With r2SCAN, from the optical spectrum, we obtain for SrTi₃N₄ (R-3m, rhombohedral) a plasma energy of the free electrons of 4.03 eV.
With r2SCAN meta-GGA, we obtain for LiHf₂Co₂CuSn₂ (R3m, rhombohedral) a net magnetic moment of 0.00 μB per atom.
With r2SCAN meta-GGA, we obtain for Mg₂N (R-3m, rhombohedral) a density of 2.26 g/cm³, an energy above competing phases of 156 meV/atom, a cohesive energy of 3.36 eV/atom and a states at Fermi level of 0.24 per eV per atom.
With Boltzmann equation in r2SCAN, we obtain for GaAlS₃ (Cc, monoclinic) (temperature: 300) a mean lattice thermal conductivity at 300 K by the Boltzmann equation in r2SCAN of 9.21 W/(m K), a lattice thermal conductivity in r2SCAN at 300 K in the worst direction of 7.30 W/(m K), a ratio of the best direction's lattice thermal conductivity to the worst's at 300 K by the Boltzmann equation in r2SCAN of 1.73, a mean width of the phonons, as a share of their frequency, at 300 K by the Boltzmann equation in r2SCAN of 0.94 % and a share of the lattice thermal conductivity that is tunnelling between modes at 300 K by the Boltzmann equation in r2SCAN of 1.00 %.